Compound, Symmetry, Method, B_0 [GPa]
orthorhombic CoUO4, No. 74, r2SCAN+U, 114
monoclinic CaY5S6, No. 12, DFT-r2SCAN, 93